Compound; Space group; System; Method; Density of states within about 0.4 eV of the Fermi energy [states/eV per atom]
HfCoSi; P4/nmm, #129; Cu atom occupying a Co lattice site, site fraction 1/8; WC; 0.665